DFT results

Task: estimate the PBEsol+DMFT result for TaAu₂Pd intermetallic [Pmmn].
Answer: long-time d-shell moment in the paramagnet (maximum over sites) 0.000 Bohr magnetons, highest instantaneous on-site magnetic moment of the d electrons 0.775 Bohr magnetons and ratio of the quasiparticle effective mass to the band mass 1.005

Task: estimate the PBEsol+DMFT result for the zirconium palladium silicide ZrPdSi [P6₃mc].
Answer: long-time d-shell moment in the paramagnet (maximum over sites) 0.015 Bohr magnetons, highest instantaneous on-site magnetic moment of the d electrons 0.814 Bohr magnetons and ratio of the quasiparticle effective mass to the band mass 1.009